Simulation summary

ZrTi9Ge6 in Amm2 | vdW-DF-cx | computed band gap: 0.0 eV
PtH in Fm-3m | PBE | computed band gap: 0.0 eV
ordered In0.5Al0.5P0.5As0.5 in P3m1, -1.6% isotropic strain within the (0001) plane | PBE | computed band gap: 0.6 eV
MgZr2N3Br in P4/mmm | PBE | computed band gap: 0.0 eV